Calculated properties

compound & space group & method & volume per atom [Å^3/atom] \\
\hline
Bi₃NiO₆ & P-1 & r²SCAN+U+rVV10 & 15 \\